First-principles data

r2SCAN+U gives Ca2Fe2O7 (Imma) (at 300 K) a frequency at which the normalised accumulated lattice thermal conductivity reaches 50% of 78 cm⁻¹ and a frequency at which the normalised accumulated lattice thermal conductivity reaches 90% of 302 cm⁻¹.